MgZn2Be3As3H3 (R3) by r²SCAN (remark: doubtful: the cell and its end members may not have kept one structure) -> mixing energy relative to MgBeAsH and ZnBeAsH in the P3m1 structure -1.990 meV/atom